Calculated properties

compound; symmetry; case; experiment; method; remark; result
monoclinic Hf26N35; C2/m; -; -; r²SCAN; -; "density 10.61 g/cm³; energy above competing phases 27 meV/atom; cohesive energy 7.30 eV/atom; states at Fermi level 0.11 per eV per atom"
monoclinic LiMg14Ni4TcO20; P21/m; -; -; r2SCAN+U; the magnetic order is undecided; magnetic moment 0.05 μB per atom
TlTa2S4; Pmc21; (100) surface, another cut; -; r²SCAN; -; surface energy 0.29 J/m²
orthorhombic Ca7Cu8NiO16; Amm2; -; -; r2SCAN+U; -; "largest atomic moment 1.69 μB; lead of parallel spins over the best other order -64 meV per magnetic atom"
monoclinic AgSCN; -; -; density = 4 g/cm³; r²SCAN; -; "density 3.85 g/cm³; energy above competing phases 268 meV/atom; cohesive energy 4.34 eV/atom"
ThTi2O6; P-31m; -; -; HSE; -; computed band gap 4.89 eV
rhombohedral BiAl(BO3)2; R-3; -; -; r2SCAN+rVV10; -; bulk modulus 176 GPa
Sc2Si2S7; C2; -; -; r²SCAN; -; formation energy -1.25 eV per atom
hexagonal Na3Mg2NbO6; P6322; neutral vacant Nb site, μ_Nb at the Nb-rich limit; -; r²SCAN; -; formation energy 16.62 eV
orthorhombic SnSe; Pnma; -; shear modulus = 16 GPa (α), Young's modulus = 26.4 GPa (ultrasonic pulse echo); r2SCAN+rVV10; -; "shear modulus 19 GPa; Young's modulus 48 GPa"
(001) tetragonal Mg2HfTe4 surface; P4122; -; -; r2SCAN+rVV10; -; surface energy 0.46 J/m²
monoclinic Cs3Bi2Ta3O12; C2/m; -; -; r2SCAN+rVV10; -; volume 19.8 Å³ per atom
cubic Ba2SrUO6; Fm-3m; -; -; HSE; -; computed band gap 4.29 eV
orthorhombic MgSeO3; Pnma; -; -; HSE; -; computed band gap 5.61 eV
triclinic Ge16HF31; P1; -; -; r2SCAN+D4; -; density 3.89 g/cm³
cubic Bi12NbO20; I23; -; -; r2SCAN+rVV10; -; bulk modulus 60 GPa
monoclinic Sn3S4; P21; -; -; r2SCAN+rVV10; -; magnetic moment 0.00 μB per atom
monoclinic Ca3LaFe8As8; C2/m; -; -; r²SCAN; -; "shear modulus 27 GPa; Young's modulus 72 GPa"
tetragonal Ta5Ni13Pd2; I4/mmm; -; -; r²SCAN; -; "density 12.53 g/cm³; energy above competing phases 20 meV/atom; cohesive energy 5.76 eV/atom; states at Fermi level 0.37 per eV per atom"
triclinic CaSc8SiS10; P-1; He interstitial defect; -; r²SCAN; -; "binding energy of one added He atom -0.38 eV; volume that one added He atom takes up 3.9 Å³; change of the cell's net moment with one He atom added 0.00 μB"
trigonal La2CBr2; P-3m1; -; -; r2SCAN+D4; -; volume 28.6 Å³ per atom
(11-1) monoclinic Mg2Cd2Te3Se surface; C2; -; -; r2SCAN+rVV10; -; surface energy 0.44 J/m²
orthorhombic CdV2O4(OH)2; Pnma; -; -; r²SCAN; -; magnetic moment 0.18 μB per atom
(101) monoclinic Be2Si2SbAs3 surface; C2; -; -; r²SCAN; -; surface energy 0.98 J/m²
tetragonal Ta4WC5; I4/m; -; -; r²SCAN; -; magnetic moment 0.00 μB per atom
Cs2NaGdH2F4; P-3m1; -; -; HSE; -; computed band gap 3.87 eV
monoclinic Ti4NbOs; C2/m; neutral vacant Nb site, μ_Nb at the Nb-rich limit; -; r²SCAN; -; formation energy 2.97 eV
monoclinic Hf5BN3; Cm; -; -; r²SCAN; -; bulk modulus 212 GPa
KHf2TiN4; R-3m; -; -; r²SCAN; -; "density 8.19 g/cm³; cohesive energy 6.29 eV/atom; states at Fermi level 0.265 per eV per atom"
trigonal GeTe; P3m1; -; -; rev-vdW-DF2; -; computed least direct gap 0.82 eV
triclinic Ni3Mo4O15; P-1; -; -; r2SCAN+U+rVV10; -; bulk modulus 125 GPa
(110) orthorhombic Na2LuBiTe4 surface; Imma; -; -; r2SCAN+rVV10; -; ionization energy 5.05 eV